Simulation summary

Crystal & System & Functional & Remark & Titanium–nitrogen bond length [angstrom] & Ti–O bond length to the adsorbate [angstrom] \\
\hline
(111) surface of TiN with a full NH overlayer where the next nitrogen layer would lie & surface Ti atom (bonded to 3 N, and to O of the adsorbate; 0.7 Å above the adsorbate-free surface's top heavy atom) beside intact adsorbed OH, coverage 1.08 per nm² & r2SCAN+rVV10 & an idealized termination; a bond of the surface opens & 1.91 & 1.82 \\